DFT results

Task: estimate the rev-vdW-DF2 result for Pt in place of one Ir atom 4.4 Å below the Ir(111) surface (remark: this method missed its lab check on pure metals).
Answer: substitution energy of Pt for Ir relative to bulk Pt and bulk Ir 0.21 eV

Task: estimate the r²SCAN+rVV10 result for MoO2Cl2 adsorbed on a full inhibitor layer of butanethiol (bound by BuSH → C4H9S* + H*; 0.7 per nm²) on dried amorphous SiO2, with strained, exposed Si and 1.4 free OH per nm² (1.45 nm² cell) (remark: not checked against measurements; one patch of a glass that a learned potential made; the slab has a lower form).
Answer: molecular E_ads, negative for exothermic adsorption -0.74 eV

Q: What does r²SCAN+rVV10 give for zinc blende GaN with In on 8.33% of the cation sites (stress-free, one quasi-random Ga44In4N48 cell) (remark: not checked against measurements)?
A: The energy referenced to the wurtzite polymorph is 14.0 meV per formula unit.

Task: estimate the r²SCAN result for an ordered alloy formed by replacing 1 out of every 6 Al atoms with Y in aluminum nitride AlN (P6₃mc) (wurtzite structure, neutral Al5YN6 cell of symmetry P31m, in tension along [0001], other stresses relaxed).
Answer: true stress at 14.3% elongation 32.9 GPa, true stress at 15% elongation 32.7 GPa, true stress at 15.6% elongation 32.3 GPa and true stress at 16.2% elongation 29.9 GPa

Task: estimate the r²SCAN+rVV10 result for the band of the bend of GeH bonded to three Ge (8 modes per cell) at the reacting site after the step Ge-H* + Hf(NEtMe)4 → Ge-Hf(NEtMe)3* + HNEtMe on Ge(100)-(2×1), with one H on each dimer atom (1.3 nm² cell) (remark: the product may have lower forms).
Answer: minimum harmonic wavenumber among the band's modes 540 cm^-1 and ω_harm (highest mode of the band) 583 cm^-1

Q: What does vdW-DF2 give for acetic acid adsorbed on Mo(110), with half a layer of O in threefold hollows (2×1) (coverage 0.89 per nm², intact) (remark: not checked against measurements)?
A: The E_ads (negative for stable adsorption) is -1.00 eV.

Q: What does PBE0-D3(BJ) give for gaseous ReO3(OiPr)?
A: The magnitude of the dipole moment is 4.86 D, the HOMO energy, E_HOMO is -9.34 eV, the calculated HOMO/LUMO gap, ΔEH-L is 6.86 eV, the ZPE is 285.0 kJ/mol, the standard entropy S° at 298 K is 416 J/(mol K) and the harmonic wavenumber of the most intense infrared absorption is 1020 cm^-1.

Q: What does detailed balance with unit sticking on RPBE//rev-vdW-DF2 give for atomic F adsorbed on Ni/Si-terminated NiSi(111) (remark: the same calculation in rev-vdW-DF2 missed its lab check on binding energies)?
A: The log10 k_des(200 °C) in s⁻¹ is -40.4, the log10 k_des(300 °C) in s⁻¹ is -30.8 and the log10 k_des(400 °C) in s⁻¹ is -24.1.